GGA-PBEsol run on orthorhombic BaSr2Zr2SnO9 (#65) (remark: doubtful: the cell and its end members may not have kept one structure) finished: mixing enthalpy with respect to Cmmm Ba3Zr2SnO9 and Cmmm Sr3Zr2SnO9 = 0.273 meV atom⁻¹
B3LYP run on orthorhombic Ba2SrZr2SnO9 (#65) (remark: doubtful: it includes the strain energy of another functional's geometry) finished: mixing enthalpy with respect to Cmmm Ba3Zr2SnO9 and Cmmm Sr3Zr2SnO9 = 0.508 meV atom⁻¹